First-principles data

| compound | symmetry | system | functional | remark | result |
|---|---|---|---|---|---|
| In2B2P3Sb | R3m | - | r²SCAN | - | computed band gap 0.00 eV |
| CH3Cl | P2_1/c | - | rev-vdW-DF2 | doubtful: the cells may differ in a second way, such as a distortion that only some of them made, so their differences needn't come from the stated change | lowest optical phonon at the zone centre (negative if imaginary) -81.86 cm⁻¹ |
| Ti4InO3 | P6_3/mmc | - | MACE-MPA-0 (machine-learned potential) | - | bulk modulus 151 GPa |
| CaSnSb2O8 | Cmmm | - | GGA-PBEsol | - | hole mass (harmonic mean over directions) 1.610 m_e |
| ordered Ba2AlGeAs0.5P0.5 | Pm | - | HSE | - | onset of strong absorption (10 per μm) 1.149 eV; extinction coefficient at 193 nm 1.828 |
| K2SnSeTe | P21/m | +2.25% uniaxial strain along [010], other dimensions held | HSE | - | mean distance to the nearest neighbour 2.957 Å; shortest distance from Se to its first shell of neighbours 2.581 Å; longest distance from Se to its first shell of neighbours 2.581 Å |
| Nb2BiN6 | C2/m | - | GGA-PBEsol | - | formation energy 0.41 eV per atom |
| CeY2In3 | P4/mmm | - | GGA-PBEsol | without LO-TO splitting | highest zone-center phonon frequency 150 cm⁻¹ |